Crystal	Space group	Method	Result
LaMn2Si2	I4/mmm	r2SCAN, with independent particles	extinction coefficient k of the film at 193 nm 2.14; film refractive index at 193 nm 1.64; thickness giving an optical density (OD) of 3 at a wavelength of 193 nm 50 nm
CaGaN	P4/nmm	r2SCAN, with independent particles	extinction coefficient k of the film at 193 nm 1.56; film refractive index at 193 nm 1.58
K2Cd3GeAs4	Ibam	r2SCAN with the gap of HSE06, with independent particles	extinction coefficient k of the film at 193 nm 2.39; film refractive index at 193 nm 1.19; thickness giving an optical density (OD) of 3 at a wavelength of 193 nm 46 nm
LaIrIn2	Cmcm	r2SCAN, with independent particles	extinction coefficient k of the film at 193 nm 2.00; film refractive index at 193 nm 1.39
Hf2ZrPb	Cmcm	r2SCAN, with independent particles	extinction coefficient k of the film at 193 nm 2.59; film refractive index at 193 nm 1.59; thickness giving an optical density (OD) of 3 at a wavelength of 193 nm 42 nm
CdGaBO4	I-4	r2SCAN with the gap of HSE06, with independent particles	extinction coefficient k of the film at 193 nm 0.30; film refractive index at 193 nm 2.02
Tc6Ru2H	Fm-3m	r2SCAN, with independent particles	extinction coefficient k of the film at 193 nm 2.75; film refractive index at 193 nm 0.86
Sr2AlGe3	Pnma	r2SCAN, with independent particles	extinction coefficient k of the film at 193 nm 1.92; film refractive index at 193 nm 1.03
Dy6Mn23	Fm-3m	r2SCAN, with independent particles	extinction coefficient k of the film at 193 nm 1.66; film refractive index at 193 nm 1.25; thickness giving an optical density (OD) of 3 at a wavelength of 193 nm 67 nm
Sr7Sn3O2	Cmmm	r2SCAN, with independent particles	extinction coefficient k of the film at 193 nm 1.47; film refractive index at 193 nm 1.03
Ti3W13	Amm2	r2SCAN, with independent particles	extinction coefficient k of the film at 193 nm 3.47; film refractive index at 193 nm 1.35; thickness giving an optical density (OD) of 3 at a wavelength of 193 nm 31 nm
Ru2Al3	I4/mmm	r2SCAN, with independent particles	extinction coefficient k of the film at 193 nm 2.16; film refractive index at 193 nm 2.60; thickness giving an optical density (OD) of 3 at a wavelength of 193 nm 47 nm
GeSiTe3	P-31m	r2SCAN, with independent particles	extinction coefficient k of the film at 193 nm 2.32; film refractive index at 193 nm 1.21
IrAl3	P63/mmc	r2SCAN, with independent particles	extinction coefficient k of the film at 193 nm 2.96; film refractive index at 193 nm 2.34; thickness giving an optical density (OD) of 3 at a wavelength of 193 nm 35 nm
Ti7W8	P42/mnm	r2SCAN, with independent particles	extinction coefficient k of the film at 193 nm 2.70; film refractive index at 193 nm 1.17; thickness giving an optical density (OD) of 3 at a wavelength of 193 nm 41 nm
Mg3Pd4Au	Pmmm	r2SCAN, with independent particles	extinction coefficient k of the film at 193 nm 1.36; film refractive index at 193 nm 1.17; thickness giving an optical density (OD) of 3 at a wavelength of 193 nm 82 nm